First-principles data

Calculations on a C atom (in C4H10AlO; bonded to 3 H and C; one of 2 alike) of reacted AlMe2(OiPr) (split into C4H10AlO (on Rh) and CH3 (on Rh)) on pristine Rh(111) (coverage 1.01 per nm²) with r2SCAN+rVV10 (remark: other products may be lower) yield a d_min(C–H) of 1.09 angstrom, a longest C-H bond distance of 1.10 angstrom, a C–C bond length of 1.51 angstrom and a height along the surface normal, measured from the adsorbate-free slab's topmost heavy atom of 3.3 angstrom. With ωB97M-V//PBE0-D3(BJ), we obtain for the gas-phase reaction SiMe2(OMe)2 + NH3 → SiMe2(NH2)(OMe) + MeOH (remark: not checked against measurements; the barrier from the reactants' complex may be much higher) a ΔH‡ (298 K), one step, relative to separated reactants of 128.8 kJ/mol, a single-step activation free energy from separated reactants at 298 K and 1 bar of 176 kJ/mol, a single-step activation free energy from separated reactants at 500 K and 1 bar of 208 kJ/mol and a single-step activation free energy from separated reactants at 700 K and 1 bar of 239 kJ/mol. With LC-ωPBE-D3(BJ)/SMD//B3LYP-D4, we obtain for Si–Si bond breaking by F⁻ attack on SiH2(OH)-SiH2SiH3 in water (cluster model for Si) (3 further explicit waters, etchant at 1 mol/L, associative path) (remark: this method missed its lab check) a Gibbs free energy barrier at 25 °C (largest rise from the reactants or any preceding minimum) of 71.3 kJ/mol and a log10(k_Eyring/s⁻¹) per bond at 25 °C with 1 mol/L etchant of 0.3. With r2SCAN+rVV10//rev-vdW-DF2, we obtain for the reaction Mo((CH3)3CN)2(N(CH3)2)2* → Mo((CH3)3CN)2(CH3NCH2)(N(CH3)2)* + H* on Mo(110) precovered with 11.4 Si per nm² (1.75 nm² cell) (remark: the same calculation in rev-vdW-DF2 missed its lab check on clean surfaces' barriers; the barrier may be too high, as the path starts above the reactants' lowest state) a transition-state energy relative to the gas-phase reactant of -2.01 eV and a ΔETS relative to the clean surface (gas-phase reference for both) of 2.82 eV.